Calculated properties

We ran SOGGA on a neutral Si interstitial in RhSi2 in Cmce (48-atom cell) and found that its electronic density of states near the Fermi level (within about 0.4 eV) is 0.276 states/eV per atom.

When Ag1 Cl6 Rb2 Rh1 in Fm-3m is calculated with GGA-PBEsol, the effective mass of electrons is 0.41 m_e.

When Co1 Ru5 Ta2 in P4/mmm is calculated with WC, the electronic density of states near the Fermi level (within about 0.4 eV) is 1.135 states/eV per atom.

When the neutral potassium vacancy (10-fold site) in Br1 K3 O1 in P4/mbm (30-atom cell, μi = μi(pure element)) is calculated with HSE (remark: doubtful: it includes the strain energy of another functional's geometry), the formation energy is 2.13 eV.

When Nb1 Sc2 Zn1 (110) in P4/mmm (4.3 Å thick film) is calculated with N12, the vacuum work function is 3.28 eV.

We ran GGA-PBEsol on Hf1 In1 Pt4 in P2_1/m and found that its electronic density of states near the Fermi level (within about 0.4 eV) is 0.382 states/eV per atom.

We ran MACE-MPA-0 (machine-learned potential) on the neutral selenium vacancy in Se2 Te1 Y4 in R-3m (28-atom cell, μi = μi(pure element)) and found that its formation energy is 3.97 eV.

We ran GGA-PBEsol on Pd1 Pt1 Te4 in C2/m and found that its lowest optical-branch frequency at the BZ center (negative for an imaginary mode) is 42.45 cm^-1.

When Ti3InAl2 in P4/mmm is calculated with GGA-PBEsol, the formation energy from the elements is -0.35 eV/atom.

We ran EAM (force field) on CoNi5Cu10 in Cmmm and found that its bulk elastic modulus is 129 GPa.

When a nanosheet of alpha-ZrI2 (2-layer) is calculated with LDA, the ionization potential is 4.19 eV.

We ran HSE12s on the neutral oxygen vacancy (3-fold site) in O12 Re1 Sc6 in R-3 (38 atoms/cell) (remark: doubtful) and found that its calculated largest gap near EF is 2.114 eV.

We ran r²SCAN on Ag1 S2 Y1 in C2/m and found that its effective mass of electrons is 0.81 m_e.

We ran mBEEF on As1 Ga2 In2 N3 (11-20) in R3m (8.9 Å thick film) and found that its ionization potential is 4.97 eV.

We ran GGA-PBEsol on Fe2 Ni2 Pd1 Pt1 (110) in P4/mmm (5.6 Å thick film) and found that its magnetization M is 1.36 μB/atom.

When ordered ZnS0.25Se0.75 in Cm is calculated with HSE, the median photon energy of the optical transitions is 6.874 eV.

We ran r²SCAN on the (110) surface of Zr4NS in I41md (8.4 Å film) and found that its vacuum work function is 3.06 eV.

We ran SevenNet-l3i5 (machine-learned potential) on the neutral oxygen vacancy (site 3 of 3) in N1 O5 Sc5 in C2/m (33-atom cell, μi = μi(pure element)) and found that its formation energy is 6.45 eV.

When the neutral oxygen vacancy in Bi2 O2 Sr2 Te3 in C2/m (27 atoms/cell) is calculated with r2SCAN+D3(BJ), the calculated largest gap near EF is 0.673 eV and the calculated energy gap between occupied and unoccupied states is 0.673 eV.

We ran GGA-PBEsol on Sc substituting for Cu in chalcopyrite CuAlSe2 in I-42d (1 in 8) (remark: doubtful: the moment doesn't fit the electron count, so bands are partly filled on this k-mesh) and found that its total spin moment ms of the cell is 1.555 μ_B and its largest local magnetic moment (spin contribution) is 0.601 μ_B.

When Cr1 Pt7 in Fm-3m is calculated with r²SCAN, the electronic density of states near the Fermi level (within about 0.4 eV) is 1.240 states/eV per atom, the spin polarization near EF is 23.41 %, the modulus of rigidity (Hill average) is 70.25 GPa, the VRH-averaged elastic modulus E is 192.9 GPa, the stiffness matrix element C11 is 325.1 GPa and the stiffness matrix element C12 is 216.7 GPa.

When MnZnFe4O8 in F-43m is calculated with HSE, the electronic density of states near the Fermi level (within about 0.4 eV) is 0.000 states/eV per atom and the largest local magnetic moment (spin contribution) is 4.056 μ_B.

When arsenic at the oxygen position in 2H delafossite CuAlO2 (sublattice concentration 1/16) is calculated with r2SCAN+rVV10, the total spin moment ms of the cell is 1 μ_B and the largest local magnetic moment (spin contribution) is 0.206 μ_B.

We ran GGA-PBEsol on As1 Au1 Sr1 in P-6m2 and found that its formation energy from the elements is -0.93 eV/atom.